DFT results

Task: estimate the DFT-PBE result for Co (111) [No. 227] (film 9.4 angstroms in thickness).
Answer: specific surface energy 2.39 J m-2
In the lab, Co (phase not stated) shows a mean surface energy of 2.282 J/m² (high temperature, printed temperature unit doubtful).

Q: What does r²SCAN+rVV10 give for BInP2 (11-20) [No. 160] (film 3.6 angstroms in thickness) (remark: doubtful: it includes the strain energy of another functional's geometry)?
A: The specific surface energy is 0.32 J m-2.

Task: estimate the DFT-r2SCAN result for AgCoO2 (11-20) [No. 166] (film 5.7 angstroms in thickness) (remark: doubtful: it includes the strain energy of another functional's geometry).
Answer: specific surface energy 1.63 J m-2

Q: What does DFT-PBE give for the (001) surface of MoSi2-type Hf2Cu [I4/mmm] (5.6 Å film)?
A: The specific surface energy is 2.49 J m-2.

Q: What does PET-MAD-S 1.6 (machine-learned potential) give for InN6Sc5 (100) [No. 12] (film 4.8 angstroms in thickness)?
A: The specific surface energy is 3.29 J m-2.

Task: estimate the DFT-PBE result for the (11-20) surface of PbGe3 [P3m1] (4.2 Å film) (remark: doubtful: it includes the strain energy of another functional's geometry).
Answer: specific surface energy 0.50 J m-2

Q: What does PET-MAD-S 1.6 (machine-learned potential) give for the (100) surface of Sc3Pb [I4/mmm] (6.5 Å film)?
A: The specific surface energy is 1.24 J m-2.

Q: What does DFT-PBEsol give for the (001) surface of rock-salt GeC [Fm-3m] (4.3 Å film)?
A: The specific surface energy is 0.95 J m-2.

Task: estimate the DFT (LDA) result for the (010) surface of In3PAs2 [Imm2] (12.7 Å film).
Answer: specific surface energy 0.65 J m-2

Task: estimate the MACE-MPA-0 (machine-learned potential) result for the (010) surface of GeZrO4 [P21/m] (3.7 Å film).
Answer: specific surface energy 0.51 J m-2

Task: estimate the DFT-PBE result for the (11-20) surface of Pb3S2Se [P-3m1] (8.4 Å film).
Answer: specific surface energy 0.32 J m-2

Task: estimate the DFT-PBEsol result for O4TiZr (100) [No. 12] (film 10.3 angstroms in thickness) (remark: doubtful: it includes the strain energy of another functional's geometry).
Answer: specific surface energy 1.28 J m-2

Q: What does MACE-MPA-0 (machine-learned potential) give for Bi2GaIn (001) [No. 115] (film 14.3 angstroms in thickness)?
A: The specific surface energy is 0.14 J m-2.

Q: What does DFT-PBE give for the (100) surface of SnSi2C3 [Imm2] (8.1 Å film)?
A: The specific surface energy is 2.31 J m-2.

Q: What does DFT-r2SCAN give for cubic CaF2 (111) (film 18.8 angstroms in thickness)?
A: The specific surface energy is 0.49 J m-2.
Experiment gives it a surface energy of 0.45 J/m² (fluorite, single crystal, (111) face, cleavage).

Q: What does WC give for rock salt PbSe (001) [No. 225] (film 9.3 angstroms in thickness) (remark: doubtful: it includes the strain energy of another functional's geometry)?
A: The specific surface energy is 0.29 J m-2.